## Mg3Ir2RhSn3 (#189), neutral tin-site vacancy, 27-atom supercell, elemental reference states
r2SCAN+rVV10 results
remark: doubtful: it includes the strain energy of another functional's geometry
formation enthalpy: 2.31 eV

## Ag4Cu (P4/mmm)
DFT-PBEsol results
volume per atom: 15.6 Å^3/atom

## Hf2SnSiO8 (#44)
SevenNet-l3i5 (machine-learned potential) results
B0: 202 GPa

## SrZn2AlSi (#107), (1 0 0) surface plane, 6.4 Å thick film
SG4 results
remark: doubtful
DOS within ~0.2 eV of EF: 0.458 states/eV per atom

## Sc2Ag2Al (#65)
DFT-r2SCAN results
volume per atom: 19.3 Å^3/atom

## Ba2RuIrGa6 (#225), substitutional gold impurity at the ruthenium site, 1 of 4 replaced
MS-B86bl results
remark: doubtful: it includes the strain energy of another functional's geometry
substitution energy E_sub: 0.27 eV

## ZnO, substitutional chromium impurity at the zinc site, 1 of 24 replaced
DFT-r2SCAN results
remark: doubtful: the moment doesn't fit the electron count, so bands are partly filled on this k-mesh
net spin magnetic moment per cell: 3.664 μ_B
maximum site-projected spin moment: 2.939 μ_B

## HgTeSe2 (C2/m), sheet, 1 layer
r2SCAN+D3(BJ) results
cleaving energy: 0.51 J/m2

## Sr2PdAg (#225), (1 1 0) surface plane, 7.9 Å thick film
DFT-PBEsol results
WF: 2.72 eV

## Na2TlNbO4 (#121)
MACE-MPA-0 (machine-learned potential) results
remark: doubtful: it relaxed to a cell whose proportions differ from the given one's by over 8%
G_VRH: 6.06 GPa
aggregate Young's modulus Y (VRH): 16.88 GPa
elastic tensor component C11: 71.24 GPa
elastic tensor component C12: 30.93 GPa
elastic tensor component C13: 32.84 GPa
elastic tensor component C33: 23.37 GPa

## YPd4Ga8 (C2/m), neutral Pd vacancy, 26-atom cell
DFT-HSE06 results
DOS within ~0.4 eV of EF: 0.266 states/eV per atom

## SiSn (F-43m), Sb substituting for Sn, 1 in 16
DFT-HSE06 results
theoretical largest energy gap near the Fermi level: 0.748 eV
theoretical E_gap (HOMO-LUMO): 0.000 eV